DFT results

formula	symmetry	method	remark	Sc$_2$S$_2$O$_6$ClF–Lu$_2$S$_2$O$_6$ClF mixing energy (Pm endmembers as reference) [meV/atom]
LuScS2O6ClF	Pm	DFT-PBEsol	doubtful: the cell and its end members may not have kept one structure	-0.065